formula	symmetry	system	theory	calculated electronic band gap [eV]	lab value
InVO2F4	P21/m	-	HSE06	5.1	-
La3BiO3	Pnnm	no spin	r2SCAN	0.5	-
Sc3AsS3	P41	-	HSE06	0.9	-
HfO	Fm-3m	-	HSE06	0.0	-
Sr2ZnTaO5F	Pc	-	r2SCAN	4.6	-
CaFe4(AsO4)2(SO4)4	P-1	-	r2SCAN+rVV10	1.9	-
ordered Hf0.5Zr0.5Se2	P2/m	-	r2SCAN+rVV10	0.7	-
ordered Mg0.2Zn0.8O	I-4m2	-	HSE06	2.8	Mg0.2Zn0.8O (alloy, wurtzite, P63mc): optical gap = 3.75 eV (film, 300 K, nominal composition, Mg fraction 0.1725 by EDX, Tauc plot of absorption)
GaAlSe3	Pnma	-	HSE06	2.8	-
Ag3TaF8	P1	-	HSE06	4.0	-
BaMo3O10	P21/c	-	HSE06	3.9	-
MoO(SO4)	P4/n	-	HSE06	1.8	-